[DFT (PBE)] indium monoantimonide-IV (No. 63), under uniaxial strain of +0.8% in the [001] direction: density of states within about 0.4 eV of the Fermi energy = 0.371 states/eV per atom
[DFT (LDA)] InScO3 (No. 161): computed electronic band gap = 2.85 eV